First-principles data

Crystal, Symmetry, Case, Functional, Remark, Result
RbLaSiC4N8, No. 82, -, HSE06, -, a-axis length 8.537 Å; c-axis length 6.889 Å
(10-11)-oriented Mg8Ag6Sn surface, No. 148, 12.8 Å thick, r2SCAN, -, surface energy 0.97 J m⁻²
KLi2AcBi2, P-3m1, "(11-20) surface, 7.3 Å film", HSE06, -, calculated energy band gap 0.95 eV
HfZr3Nb, P-1, "(010) surface, 7.0 Å film", r2SCAN, -, vacuum work function 3.75 eV
L12 PdCu3, -, "molybdenum-on-palladium substitution (MoPd), doped with 12.5% molybdenum", PBEsol, -, density of states N(E) averaged over approximately EF ± 0.4 eV 0.510 states/eV per atom
L12 TiIr3, -, -, r2SCAN, -, density of states N(E) averaged over approximately EF ± 0.4 eV 0.699 states/eV per atom
phi-AgIn2, No. 140, -, r²SCAN+SOC, doubtful, density of states N(E) averaged over approximately EF ± 0.4 eV 0.344 states/eV per atom
pyrite-type GeN2, Pa-3, "Si substituting for N, 1 in 16", HSE06, -, calculated largest eigenvalue gap in the neighborhood of the Fermi level 1.924 eV; calculated ε(lowest unoccupied) − ε(highest occupied) 0.000 eV
(110)-oriented Ta2VW3 surface, No. 123, 8.9 Å thick, HSE12s, doubtful: it includes the strain energy of another functional's geometry, surface energy 3.21 J m⁻²
Sc2Al3Ge2, No. 12, -, r2SCAN, -, a-axis length 9.745 Å; b 3.939 Å; c-axis length 6.490 Å; ρ_calc 4.258 g/cc; mean NN distance 2.616 Å; angle between the a and c axes of the conventional cell 98.22 degrees
AgInTe2, I-42d, "Mo substituting for Ag, 1 in 8", r2SCAN, -, a-axis length 6.513 Å; c-axis length 12.90 Å; average bond length at the dopant site (4 nearest neighbors) 2.620 Å; relative variation of the volume per atom 0.269 %
Pd13Te3, No. 227, "sulfur-on-tellurium substitution (STe) (site 2 of 2), 1 out of 6", r2SCAN, -, density of states N(E) averaged over approximately EF ± 0.4 eV 0.606 states/eV per atom